Simulation summary

| formula | case | functional | remark | ν̃_harm [1/cm] |
|---|---|---|---|---|
| amorphous SiO2 with a surface OH density of 4.1 nm⁻² | band of the Si-O stretch of O bonded to Hf and Si (mixed with the Si-O stretch of OH bonded to Si; the higher in wavenumber of 2 such; one mode per cell) at the reacting site after the step O-H* + O-Hf(C5H5)(NMe2)2* → (O)2Hf(C5H5)(NMe2)* + HNMe2 (earlier: HfCp(NMe2)3 binds at O-H and loses NMe2 as HNMe2), computational cell 1.5 nm² in area | GGA-PBEsol | such values missed their lab check in r2SCAN+rVV10; one small patch, and a learned potential made the glass; the product may have lower forms | 998 |